DFT results

## 3-atom Zn cluster on bare distorted cubic TaN(100), energetically preferred flat adsorption geometry
PBEsol results
remark: a soft, vacancy-free slab, unlike the real crystal
shortest Zn-Zn distance within the cluster: 2.45 Å
shortest distance to a surface N atom: 2.42 Å
net Bader charge on the cluster: -0.22 e
net Hirshfeld spin moment on the cluster: 0.0 μB
adhesion energy against the free cluster frozen in this shape (positive if bound): 2.98 eV

## GaAs(110)-supported Zn_6 cluster (bare support), energetically preferred flat adsorption geometry
r2SCAN+rVV10 results
remark: the flat form isn't level
shortest Zn-Zn distance within the cluster: 2.43 Å
shortest distance to a surface Ga atom: 2.45 Å
net Bader charge on the cluster: 1.08 e
net Hirshfeld spin moment on the cluster: 0.0 μB
adhesion energy against the free cluster frozen in this shape (positive if bound): 5.46 eV